| crystal | space group | case | method | remark | surface energy [J/m2] |
|---|---|---|---|---|---|
| Li₄Be₃O₅ | C2, no. 5 | (211) face | r²SCAN | may be polar | 0.84 |